Simulation summary

| Formula | Symmetry | Theory | Shear modulus G [GPa] | Tensile modulus [GPa] |
|---|---|---|---|---|
| La2Cu3Zn2 | Cmcm | r2SCAN+rVV10 | 13 | 37 |